With r2SCAN, we obtain for Gd$_2$In (space group P6$_3$/mmc) an interband contribution to ε$_2$ at 0.5 eV of 25, an interband contribution to ε$_2$ at 0.75 eV of 22, an interband contribution to ε$_2$ at 1 eV of 29, an interband contribution to ε$_2$ at 1.25 eV of 24, an interband contribution to ε$_2$ at 1.5 eV of 19 and an interband contribution to ε$_2$ at 2 eV of 15.

Calculations on Sc$_2$Mg$_3$Zr (space group P4/mmm) with r2SCAN yield a spontaneous magnetization of 0.022 T and a spin polarization of the density of states at the Fermi level of 15 %.

With r2SCAN, we obtain for BaRh$_2$Zn (space group R$\bar{3}$m) a G-modulus of 29.1 GPa, a Young's modulus (Y) of 77.9 GPa, a negative ratio of transverse to axial strain of 0.34, a theoretical density of 7.21 g/cm^3, a bulk modulus of 74.0 GPa and a universal elastic anisotropy (A$_U$) of 5.0.

Calculations on Hf$_2$InP (space group R$\bar{3}$m) with r2SCAN yield a ⟨q$_{Bader}$⟩(Hf) of 1.46 e, a ⟨q$_{Bader}$⟩(In) of -0.96 e and a ⟨q$_{Bader}$⟩(P) of -1.97 e.

With r2SCAN, we obtain for CsOsTaO$_6$ (space group Imma) a ⟨q$_{Bader}$⟩(Cs) of 0.92 e, a ⟨q$_{Bader}$⟩(Os) of 2.65 e, a ⟨q$_{Bader}$⟩(Ta) of 3.05 e and a ⟨q$_{Bader}$⟩(O) of -1.10 e.

With r2SCAN+rVV10 shifted to the HSE06 gap, we obtain for C$_6$H$_{18}$N$_4$O$_7$S$_2$ (space group P$\bar{1}$) a principal refractive index at 589 nm (7° from b) of 1.60, a principal refractive index at 589 nm (36° from a) of 1.65 and an index of refraction at 589 nm for light polarized 49° from the c-axis of 1.66.

Calculations on Cu$_6$GaSn (space group P$\bar{6}$m2) with r2SCAN yield a cell volume per atom of 13 Å^3/atom.

With r2SCAN, we obtain for La2MgPd4Al3 (space group P-4m2) a G-modulus of 15.7 GPa, a Young's modulus (Y) of 44.5 GPa, a negative ratio of transverse to axial strain of 0.42, a theoretical density of 6.66 g/cm^3, a bulk modulus of 93.6 GPa and a universal elastic anisotropy (A$_U$) of 1.4.